Simulation summary

Crystal	Symmetry	Method	300 K lattice-scattering resistivity in the basal plane [μΩ cm]	c-axis ρe-ph at room temperature [μΩ cm]	λe-ph	300 K electron mean free path [nm]
YPt2Al	P63/mmc	DFT (r2SCAN)	16.48	22.71	0.361	8.257
Sc2HfGa5	I4mm	DFT (r2SCAN)	39.15	55.70	0.393	5.143